Crystal & Symmetry & Case & Functional & Remark & Result \\
\hline
D019 Fe3Sn & P63/mmc & dilute Cr solute & r2SCAN meta-GGA & it replaces Fe & ΔH_sol at saturation 0.54 eV; ΔV 3.3 Å³ per solute atom; solute magnetic moment -3.1 μ_B \\
SmRhSn & P6̄2m & single zinc impurity atom & r2SCAN meta-GGA & it replaces Sn & ΔH_sol at saturation 0.04 eV; ΔV -6.5 Å³ per solute atom \\
L10 MnIr & - & single ruthenium impurity atom & r2SCAN meta-GGA & it replaces Ir & ΔH_sol at saturation -0.06 eV; ΔV -0.6 Å³ per solute atom \\
Y₈CoIn₃ & P6₃mc & single aluminum impurity atom & r2SCAN meta-GGA & it replaces In & ΔH_sol at saturation 0.02 eV; ΔV -5.0 Å³ per solute atom \\
rocksalt zirconium mononitride & - & single gallium impurity atom & r2SCAN meta-GGA & it replaces Zr & ΔH_sol at saturation 1.92 eV; ΔV -3.1 Å³ per solute atom \\
In3Te & Imma & dilute Mn solute & r²SCAN+rVV10 & it replaces In & ΔH_sol at saturation 0.56 eV; ΔV -9.6 Å³ per solute atom; solute magnetic moment 4.2 μ_B \\
V8N & P42/mnm & dilute O solute on N's site & r2SCAN meta-GGA & - & ΔH_sol at saturation 0.02 eV; ΔV -0.2 Å³ per solute atom \\
CuAl2-type diiron boride & - & single silicon impurity atom & r2SCAN meta-GGA & it replaces B & ΔH_sol at saturation 0.90 eV; ΔV 7.3 Å³ per solute atom \\
rock-salt VN & Fm-3m & dilute W solute & r2SCAN meta-GGA & it replaces V & ΔH_sol at saturation 0.81 eV; ΔV 4.5 Å³ per solute atom \\
Ti₃AlC₄ & Pm3̄m & single antimony impurity atom & r2SCAN meta-GGA & it replaces Al & ΔH_sol at saturation 2.01 eV; ΔV 6.0 Å³ per solute atom \\
Zr₂Co₂In & P4/mbm & single manganese impurity atom & r2SCAN meta-GGA & it replaces Co & ΔH_sol at saturation 0.90 eV; ΔV 4.9 Å³ per solute atom; solute magnetic moment 3.4 μ_B \\
ErCd₃ & Cmcm & single iridium impurity atom & r2SCAN meta-GGA & it replaces Cd & ΔH_sol at saturation 0.50 eV; ΔV -9.1 Å³ per solute atom \\